DFT results

According to DFT-r2SCAN, EuNaO2 (space group C2/c) has a μ_0M_s of 1.21 T and a Fermi-level spin polarization of 100 %.